[rev-vdW-DF2 with HSE06 band edges] monoclinic ZrO2 (space group P21/c), interstitial Ar, with the pure elements as reservoirs (remark: a lower state may be missing; not checked against measurements): defect formation energy at mid-gap = 5.89 eV, favored charge state for the Fermi level at the gap center = 0.00 e
[r2SCAN+rVV10 with HSE06 band edges] 2H-MoTe2 (space group P63/mmc), interstitial C, with the pure elements as reservoirs (remark: a lower state may be missing; not checked against measurements): defect formation energy at mid-gap = 2.69 eV, favored charge state for the Fermi level at the gap center = 0.00 e